Calculated properties

Formula  Theory  Remark  Result
gas-phase insertion Pt(MeCp)(CH3)3 + SiF2 → Pt(SiF2CH3)(MeCp)(CH3)2  ωB97X-D3(BJ)  -  Hirshfeld charge on the Pt in the product 0.40 e; Hirshfeld charge on the Si in the product 0.36 e
gas-phase oxidative-addition pathway from Pt(CH₃)₂(CO) + CH₄ to PtH(CH₃)₃(CO)  ωB97X-D3(BJ)  a species has a lower, rearranged form  Hirshfeld charge on the Pt in the product 0.38 e